Computed values

According to transition-state theory on r2SCAN+rVV10, the reaction Hf(NMe2)4 → Hf(NMe2)3* + NMe2* (Hf(NMe2)4 = tetrakis(dimethylamido)hafnium) at a full inhibitor layer of butanethiol (bound by BuSH → C4H9S* + ½ H2; 6.1 per nm²) on W(110) (clean surface) (cell footprint 1.48 nm², gas pressure set to 10 Pa) (remark: not checked against measurements; from a constrained structure, not a true saddle; the final products' energy is unknown; with estimated vibrations) has a log10 of the net rate per site in s⁻¹, ignoring competing reactions (150 °C) of -106.4, a log10 of the net rate per site in s⁻¹, ignoring competing reactions (250 °C) of -87.4 and a log10 of the net rate per site in s⁻¹, ignoring competing reactions (350 °C) of -74.5.
At the transition-state theory on optB88-vdW//r2SCAN+rVV10 level, the reaction C10H23Si* + H2 → C10H24Si + H* at a full inhibitor layer of (dimethylamino)dimethyl(octyl)silane (bound by SiMe2(nOct)(NMe2) + H* → SiC10H23* + C2H7N; 2.8 per nm²) on a-SiO2 (4.1 OH/nm²) (cell footprint 1.45 nm², gas pressure set to 10 Pa) (remark: r2SCAN+rVV10 missed its lab check on layers' densities and losses; crowded by its periodic images; one patch of a glass that a learned potential made; the reference surface relaxed to a lower form; the slab has a lower form) shows a log10 of the net rate per site in s⁻¹, ignoring competing reactions (150 °C) of -26.5, a log10 of the net rate per site in s⁻¹, ignoring competing reactions (250 °C) of -21.0, a log10 of the net rate per site in s⁻¹, ignoring competing reactions (350 °C) of -17.2 and a log10 of the net rate per site in s⁻¹, ignoring competing reactions (450 °C) of -14.5.
At the transition-state theory on HSE06-D3(BJ)//r2SCAN+rVV10 level, the reaction Hf(NMe2)4 → Hf(NMe2)3* + NMe2* (Hf(NMe2)4 = tetrakis(dimethylamido)hafnium) at a full inhibitor layer of (dimethylamino)trimethylsilane (bound by SiMe3(NMe2) + H* → SiC3H9* + C2H7N; 2.8 per nm²) on hydroxylated (0001) surface of wurtzite ZnO with 5.6 bridging OH groups per nm² (cell footprint 1.44 nm², gas pressure set to 10 Pa) (remark: not checked against measurements; an unconfirmed saddle; in the adsorbed product the ligand only bridges to the surface; the polar slab has an unscreened field; the product can fall back, so it assumes a further step that takes 1 s; with estimated vibrations) shows a log10 of the net rate per site in s⁻¹, ignoring competing reactions (150 °C) of -30.4, a log10 of the net rate per site in s⁻¹, ignoring competing reactions (250 °C) of -28.3 and a log10 of the net rate per site in s⁻¹, ignoring competing reactions (350 °C) of -27.1.
According to transition-state theory on r2SCAN+rVV10, the reaction Hf(NMe2)4 → C8H23HfN4* + H* (by C-H scission; Hf(NMe2)4 = tetrakis(dimethylamido)hafnium) on clean NiSi(010) (Pnma setting, b the shortest axis) (cell footprint 1.13 nm², gas pressure set to 10 Pa) (remark: this method missed its lab check on sticking probabilities; assumes that the H is carried off; crowded by its periodic images; the slab has a lower form; with estimated vibrations) has a log10 of the net rate per site in s⁻¹, ignoring competing reactions (150 °C) of -0.7, a log10 of the net rate per site in s⁻¹, ignoring competing reactions (250 °C) of 1.8, a log10 of the net rate per site in s⁻¹, ignoring competing reactions (350 °C) of 3.4 and a log10 of the net rate per site in s⁻¹, ignoring competing reactions (450 °C) of 3.9.
According to transition-state theory on optB88-vdW//r2SCAN+rVV10, the reaction MoO2Cl2 → MoO2Cl* + Cl* at a full inhibitor layer of aniline (bound by aniline → C6H6N* + ½ H2; 3.7 per nm²) on Cu(110) (clean surface) (cell footprint 1.08 nm², gas pressure set to 10 Pa) (remark: not checked against measurements; an inhibitor lifts off the surface, over an unknown barrier; from a constrained structure, not a true saddle; includes a rearrangement of the surface; the inhibitors move aside, over an unknown barrier; the top may be a constrained point on the way into the layer; with estimated vibrations) has a log10 of the net rate per site in s⁻¹, ignoring competing reactions (250 °C) of -10.2, a log10 of the net rate per site in s⁻¹, ignoring competing reactions (400 °C) of -8.0 and a log10 of the net rate per site in s⁻¹, ignoring competing reactions (550 °C) of -6.6.
According to transition-state theory on optB88-vdW//r2SCAN+rVV10, the reaction Ru(EtCp)(dmpd) → C14H19Ru* + H* (by C-H scission; Ru(EtCp)(dmpd) = (2,4-dimethylpentadienyl)(ethylcyclopentadienyl)ruthenium) on bare C54-TiSi2(001) slab (cell footprint 1.57 nm², gas pressure set to 10 Pa) (remark: r2SCAN+rVV10 missed its lab check on sticking probabilities; a higher saddle may lie on the way; its electronic state is in doubt; other bonds change too; the adsorbed molecule has a nearly broken bond; the slab has a lower form; with estimated vibrations) has a log10 of the net rate per site in s⁻¹, ignoring competing reactions (150 °C) of 4.1, a log10 of the net rate per site in s⁻¹, ignoring competing reactions (250 °C) of 4.1, a log10 of the net rate per site in s⁻¹, ignoring competing reactions (350 °C) of 4.1 and a log10 of the net rate per site in s⁻¹, ignoring competing reactions (450 °C) of 4.1.
At the transition-state theory on r2SCAN+rVV10 level, the reaction C2H5O* + H2O → EtOH + OH* at a full inhibitor layer of ethanol (bound by EtOH + OH* → C2H5O* + H2O; 5.7 per nm²) on wurtzite CoO(0001) with 5.7 bridging OH per nm² (a model of cobalt's native oxide) (1.40 nm² cell, gas at 10 Pa) (remark: this method missed its lab check on layers' densities and losses; includes a rearrangement of the surface; the loss may only thin the layer; the reference surface relaxed to a lower form) shows a log10 of the net rate per site in s⁻¹, ignoring competing reactions (150 °C) of 2.6, a log10 of the net rate per site in s⁻¹, ignoring competing reactions (250 °C) of 2.7, a log10 of the net rate per site in s⁻¹, ignoring competing reactions (350 °C) of 2.5 and a log10 of the net rate per site in s⁻¹, ignoring competing reactions (450 °C) of 2.2.
At the transition-state theory on rev-vdW-DF2//r2SCAN+rVV10 level, the reaction [C6H6N]* + GaCl3 → Cl* + [C6H6N]GaCl2 at a full inhibitor layer of aniline (bound by aniline + OH* → C6H6N* + H2O; 4.2 per nm²), less one molecule per cell, on a-HfO2 (6.7 OH/nm²) (cell footprint 1.19 nm², gas pressure set to 10 Pa) (remark: not checked against measurements; from a constrained structure, not a true saddle; in the adsorbed product the ligand only bridges to the surface; one patch of a glass that a learned potential made; with estimated vibrations) shows a log10 of the net rate per site in s⁻¹, ignoring competing reactions (150 °C) of 3.8, a log10 of the net rate per site in s⁻¹, ignoring competing reactions (250 °C) of 3.0 and a log10 of the net rate per site in s⁻¹, ignoring competing reactions (350 °C) of 2.5.